DFT results

| compound | space group | system | functional | calculated band gap [eV] | measured |
|---|---|---|---|---|---|
| Sn<sub>2</sub>Ge<sub>3</sub>Se<sub>2</sub>Te<sub>3</sub> | R3m | - | TM | 0.19 | - |
| TaCrC | P3m1 | - | WC | 0.00 | - |
| Pd<sub>5</sub>CdSe | P4/mmm | same cell size and shape as Pd<sub>5</sub>InSe | DFT-HSE06 | 0.00 | - |
| Pd<sub>7</sub>In | I4/mmm | +3% uniaxial strain parallel to [100] | DFT-HSE06 | 0.00 | - |
| LaIrAs | I4<sub>1</sub>md | under biaxial strain of +2% in the (100) plane, other dimensions fixed | DFT-r2SCAN | 0.00 | unstrained LaIrAs (I41md): band gap 0 eV (a metal, no gap) |
| InAl<sub>6</sub>N<sub>7</sub> | R3m | +1% uniaxial strain parallel to [0001] | HSE12s | 2.52 | - |
| BeCuAgSiS<sub>4</sub> | I-4 | - | DD-r²SCANH | 3.08 | - |
| BGa2As2Sb | P3m1 | - | DFT-HSE06 | 1.47 | - |
| Rb<sub>3</sub>Na<sub>2</sub>I<sub>5</sub> | Immm | - | AM05 | 3.46 | - |
| VCr | C2/c | - | DFT-HSE06 | 0.00 | - |
| HfZr4Se10 | P-3m1 | - | optB88-vdW | 0.40 | - |
| TiMo<sub>3</sub>Si<sub>2</sub>C<sub>6</sub> | P3m1 | - | HISS+SOC | 0.00 | - |